Simulation summary

Nd2Zr3N3 (space group #147) / the learned potential PET-OMat, at its own relaxed structure and not DFT's / MLIP-relaxed volume 18.07 A^3/atom / ML-potential energy of formation for structures optimised with the same potential -1.261 eV per atom / formation energy with respect to competing phases, with relaxations and energies from the same ML interatomic potential 57 meV/atom
aluminium sulphide (space group #62) / r²SCAN / computed bandgap 3.44 eV; vs measured: Al2S3 (P61): band gap = 4.1 eV
NaTiHg (space group #14) / r²SCAN / ρ_calc 6.70 g/cm3 / formation energy with respect to competing phases 62 meV/atom / cohesive energy 2.20 eV per atom / D(EF) 0.58 per eV per atom
Ba2AuAs (space group #225), (111) face / r²SCAN / ionization potential 3.06 eV
Re3C (space group #62), spin polarization neglected / r²SCAN / average volume per atom 12.2 A^3/atom
NiCr3O6 (space group #148) / r2SCAN+U / largest atom-resolved magnetic moment 2.39 Bohr magnetons / saturation magnetic polarisation Js 0.00 T / FM stabilisation energy against the most favourable competing order -19 meV per magnetic atom
CuPI5 (space group #143) / HSE06+D3 / computed minimum direct energy gap 1.36 eV / ρ_calc 4.87 g/cm3
Zr3O7 (space group #14) / r2SCAN+rVV10 / largest atom-resolved magnetic moment 0.57 Bohr magnetons / saturation magnetic polarisation Js 0.00 T / FM stabilisation energy against the most favourable competing order -42 meV per magnetic atom
Ti6Ni5Ga (space group #2), (1-22) face / r²SCAN / E_surf 1.92 J/m²
CdFe2S4 (space group #121) / r2SCAN+rVV10 / formation energy -0.52 eV per atom
antifluorite rubidium telluride (space group #225), (211) face / r2SCAN+rVV10 / E_surf 0.31 J/m²
Fe4Co8Al3P (space group Pm-3m) / r²SCAN / formation energy -0.39 eV per atom
Bi2O3 (space group Ama2) / G0W0@r2SCAN (with r2SCAN's spin-orbit coupling added) / computed lowest direct G₀W₀ quasiparticle gap including SOC 4.14 eV / computed Eg,dir − Eg (G0W0+SOC) 0.02 eV
tellurium trioxide (space group #167), (11-20) face / r2SCAN+rVV10 / E_surf 1.63 J/m²
Nb2Rh2B3 (space group #63) / r²SCAN / magnetic moment per atom 0.00 Bohr magnetons per atom
Sr3NiO4 (space group #47) / r²SCAN / formation energy -2.54 eV per atom
lithium nickelate (space group #9) / r2SCAN+U / magnetic moment per atom 0.00 Bohr magnetons per atom
PdSi3 (space group #63), spin polarization neglected / r²SCAN / formation energy -0.20 eV per atom
Ti2Nb3C (space group #5) / r²SCAN / computed bandgap 0.00 eV
Cr5B4 (space group P-4m2) / r²SCAN (remark: the magnetic order is undecided) / magnetic moment per atom 0.00 Bohr magnetons per atom
BiFeSiO5 (space group #15) / HSE / average volume per atom 11.9 A^3/atom
Sr2CrOsO6 (space group R-3), (10-14) surface / r2SCAN+U / E_surf 1.59 J/m²
Cu3AuTe2 (space group #214) / r2SCAN+rVV10 / average volume per atom 19.0 A^3/atom
calcium sulphate (space group #174) / r²SCAN / computed bandgap 3.86 eV